First-principles data

Task: estimate the HSE03 result for the (100) surface of YRu2CP in Cmcm (7.5 Å film).
Answer: theoretical VBM–CBM gap 0.00 eV

Q: What does HSE12s give for BaIn3Bi2 in C2/m, #12?
A: The theoretical VBM–CBM gap is 0.00 eV.

Q: What does HISS give for the ScSbSe(1 1 0) surface in P4/nmm, #129 (t_film = 13.4 Å)?
A: The theoretical VBM–CBM gap is 0.00 eV.

Task: estimate the WC result for FeMnCo2Ni8 in P-31m, #162.
Answer: theoretical VBM–CBM gap 0.00 eV

Q: What does HSE06 give for the ScCoGe(10-10) surface in P-62m, #189 (t_film = 5.5 Å)?
A: The theoretical VBM–CBM gap is 0.00 eV.

Task: estimate the LDA result for the TiSnS4(1 1 0) surface in Imma, #74 (t_film = 5.0 Å).
Answer: theoretical VBM–CBM gap 0.64 eV

Q: What does GW (G0W0 from HSE06) give for Rb2In3 in I4/mmm?
A: The theoretical VBM–CBM gap is 0.58 eV.

Task: estimate the HSE06 result for the Pd4Cu5(0 0 1) surface in Immm, #71 (t_film = 10.6 Å).
Answer: theoretical VBM–CBM gap 0.00 eV